Simulation summary

With r2SCAN, with independent particles, we obtain for trigonal zirconium(IV) telluride (P$\bar{3}$m1) a k (film, λ = 248 nm) of 2.18 and a 248 nm refractive index (RI) of the film of 2.19.

Calculations on cubic ordered Mg$_{0.75}$Hg$_{0.25}$Te (P$\bar{4}$3m) with r2SCAN+rVV10 yield a total (electronic + ionic) dielectric constant of 10.0.

With r2SCAN+D4, we obtain for orthorhombic AuLa$_{2}$ (Pnma) a density ρ of 8.70 g/cc, an energy above the convex hull of competing phases of -10 meV atom⁻¹ and a density of states at the Fermi level of 0.89 per eV per atom.

Calculations on Na5SiAs3 (P21/c) with perturbation theory (r2SCAN) yield an AMSET input high-frequency relative permittivity of 7.2.

Calculations on tetragonal Mo$_{2}$Cs$_{3}$N$_{5}$ (I4$_{1}$) with r2SCAN meta-GGA yield a bulk modulus B of 36 GPa.

Calculations on Cd2Ge2Sb3P (C2) with r2SCAN+rVV10 yield a lattice thermal conductivity along the a axis at 300 K from the Boltzmann transport equation with r2SCAN of 4.05 W/(m·K), a lattice contribution to the thermal conductivity along b at 300 K (Boltzmann transport, r2SCAN meta-GGA) of 4.41 W/(m·K), a κ$_{L}$,c(300 K) from DFT (r2SCAN) + phonon BTE of 4.16 W/(m·K), a phonon MFP at 50% of cumulative κ$_{L}$ at 300 K from the Boltzmann transport equation with r2SCAN of 101.4 nm, a directionally averaged lattice thermal conductivity κ$_{l}$ at 300 K for a monoisotopic composition (Peierls–Boltzmann equation, r2SCAN) of 4.21 W/(m·K) and a four-phonon (4ph) share of scattering among the phonons responsible for heat transport at 300 K from the Peierls–Boltzmann equation in r2SCAN of 15.9 %.

Calculations on orthorhombic BeZnO$_{2}$ (Pna2$_{1}$) (temperature: 300, mass of: Be, mass: 65.4) with Boltzmann equation in r2SCAN, with Be's mass set to 65.4 yield a directionally averaged κ$_{L}$ at 300 K from the r2SCAN phonon BTE with one element's mass altered of 25.39 W/(m·K), a r2SCAN Boltzmann-transport lattice thermal conductivity κ$_{l}$ along the best-conducting direction at 300 K after mass substitution on one element of 27.60 W/(m·K), a κ$_{lat}$ along the lowest-conductivity axis (T = 300 K, BTE, r²SCAN, mass of one atomic species changed) of 22.15 W/(m·K), a r2SCAN-BTE phonon thermal conductivity anisotropy factor (highest/lowest direction) at 300 K after changing the atomic mass of one element of 1.25, a direction-averaged κ$_{L}$ at 300 K without isotope scattering (r2SCAN phonon BTE, modified atomic mass for one element) of 26.26 W/(m·K) and a mean phonon Γ/ω at 300 K (r2SCAN BTE, atomic mass of one species altered) of 1.20 %.

With r2SCAN meta-GGA, we obtain for the (111) surface of In4SnSe4 (Pa-3) a surface energy σ of 0.46 J m-2.

With r2SCAN+rVV10, we obtain for tetragonal In$_{4}$Se (3 2 1) (I4/m) a work function φ of 4.14 eV.

Calculations on monoclinic FeCu$_{2}$Na$_{3}$O$_{6}$ (C2/m) with r2SCAN+U with independent particles and r2SCAN+U's gap, at long wavelengths yield a long-wavelength birefringence in the independent-particle approximation of 0.476 and a n(0) (IPA) of 2.60.

Calculations on orthorhombic ZnY$_{2}$S$_{4}$ (Pnma) with r2SCAN meta-GGA yield a density ρ of 3.67 g/cc, an energy above the convex hull of competing phases of 17 meV atom⁻¹ and a cohesive energy per atom of 5.06 eV atom⁻¹.

Calculations on fergusonite YNbO4 (C2/c) with r2SCAN meta-GGA yield an elastic shear modulus of 63 GPa and a Young's modulus E of 166 GPa.